Simulation summary

- an O dangling bond (backed by two Hf) near the interface of amorphous HfO2 on monolayer MoS2, 1.2 Å into the amorphous HfO2 from interface 2: HISS (remark: one site in one model; a metastable level in HSE06; the defect moves or rebonds away from this site; the same calculation in HSE06 missed its lab check) CTL (+1/0) referenced to the VBM of single-layer MoS₂ 1.03 eV
- interstitial oxygen near the interface between amorphous Al₂O₃ and monolayer MoS₂, 2.1 Å from interface 1 inside amorphous Al₂O₃, coordinated by 1 Al + 1 O in the +2 charge state and by 2 Al + 1 H in the -2 state: TASK (remark: one site in one model; the glass itself may hold the carrier; the defect moves or rebonds away from this site; the same calculation in HSE06 missed its lab check) CTL (0/-2) referenced to the VBM of single-layer MoS₂ 0.90 eV
- O vacancy near the interface of amorphous SiO₂ on monolayer MoS₂, at a depth of 7.5 Å in amorphous SiO₂ from interface 1, 2-fold coordinated by Si: TASK (remark: one site in one model; includes a wider rearrangement of the stack; not converged with the cell's size; the same calculation in HSE06 missed its lab check) CTL (+2/0) referenced to the VBM of single-layer MoS₂ 0.04 eV